DFT results

- Mg6Cd2S5Te3 (P3m1, no. 156), +1% biaxial strain parallel to (0001), zero out-of-plane strain: HSE06 hybrid DFT mean distance to the nearest neighbour 2.562 Å, shortest distance from Mg to its first shell of neighbours 2.441 Å, longest distance from Mg to its first shell of neighbours 2.812 Å
- In5AlP5Sb (Pmm2): HSE06 hybrid DFT (remark: doubtful: it includes the strain energy of another functional's geometry) formation energy -0.3 eV per atom
- TiHf5C2N4 (C2/m, no. 12): DFT (PBEsol) volume 11 Å³ per atom
- GaHgCl4 (P-1, no. 2), ε_[100] = -1.2%, uniaxial: DFT-LDA energy relative to the unstrained cell 0.307 meV/atom, uniaxial stress, positive in tension -0.335 GPa